DFT results

Task: estimate the DFT-PBEsol result for MnRh2Sn intermetallic (Fm-3m, no. 225) (fixed MnRh2Ge cell).
Answer: DOS within ~0.2 eV of E_F 0.497 states/eV per atom, average v_F 4.135 10⁵ m/s, spin polarisation in the vicinity of the Fermi level -5.93 % and largest local magnetic moment (spin contribution) 3.553 Bohr magnetons

Q: What does GFN1-xTB (tight binding) give for carborundum (P-6m2, no. 187)?
A: The DOS within ~0.2 eV of E_F is 0.403 states/eV per atom, the average v_F is 5.720 10⁵ m/s and the structural energy difference relative to the P63mc form is 1357 meV per atom.